When Ba3MnN3 (space group P63/m) is calculated with r²SCAN, the computed VBM–CBM gap is 0.00 eV.

When N-site O (O_{N}) in ScGa7N8 (space group Cm) (on the 2a site, fractional coordinates 0.76, 0, 0.65) is calculated with r2SCAN with HSE06 band edges, the (+/0) level relative to the valence band maximum is 3.36 eV and the donor ionization energy (+/0) is 0.03 eV.

We ran r2SCAN with HSE06 band edges on an O self-interstitial (O_{i}) in Bi3ScO6 (space group R-3) (growth conditions giving the lowest defect formation energy) (remark: further charges may be stable) and found that its defect formation energy E^f for a mid-gap Fermi level is 0.49 eV.

We ran r2SCAN+rVV10 on the (10-17) surface of SrCaSe2 (space group R-3m) (ending in half a plane of Sr over Se) and found that its surface energy σ is 0.82 J/m^2.

When a Sn self-interstitial (Sn_{i}) in MgSn2O3 (space group Pnma) is calculated with r2SCAN with HSE06 band edges (remark: further charges may be stable), the ZPL energy for hole capture by the +1 charge state is 0.89 eV and the Franck–Condon shift for hole capture at charge +1 is 0.64 eV.

When Cl on O's site in Ge2SiO6 (space group C2/c) (site 8f at 0.25 0.05 0.71) is calculated with r2SCAN with HSE06 band edges, the (+/-) level relative to the valence band maximum is 3.84 eV and the (+/-) level's depth below the conduction band minimum is 2.07 eV.

When Gd vacancy migration in Gd3Sc5O12 (space group Ia-3d) (ion charge: 3, path: the easiest) is calculated with HSE06 on a learned potential's paths, the diffusion energy barrier is 2.63 eV.

We ran r2SCAN+rVV10 on InGeTe3 (space group R-3) and found that its Ge–Ge nearest-neighbor distance is 2.41 Å, its Ge–Te nearest-neighbor distance is 2.58 Å and its In–Te nearest-neighbor distance is 3.01 Å.